Calculated properties

amorphous As17Se78S5; r2SCAN+rVV10 (remark: a learned potential made the glass); density: 4.191 g/cm³; Young's modulus: 13.7 GPa; mean coordination: 2.17; mean bond length: 2.378 Å; formation energy: 0.0485 eV/atom
non-crystalline silicon lanthanum oxide (Si₀.₅₂La₀.₄₈O₁.₇₆); a learned potential; density: 4.467 g/cm³; number density: 67.84 atoms/nm³; mean coordination of the cations: 5.615
amorphous In46Sn24Zn20Ga10 oxide; r2SCAN+rVV10 (remark: a learned potential made the glass); density: 6.450 g/cm³; Young's modulus: 105 GPa; mean coordination of the cations: 5.30; mean bond length: 2.082 Å; formation energy: -1.76 eV/atom
non-crystalline silicon aluminum zinc oxide (Si₀.₅₅Al₀.₂₅Zn₀.₂O₁.₆₇₅); r2SCAN+rVV10 (remark: a learned potential made the glass); density: 2.809 g/cm³; Young's modulus: 80.8 GPa; mean coordination of the cations: 4.08; mean bond length: 1.737 Å; formation energy: -2.79 eV/atom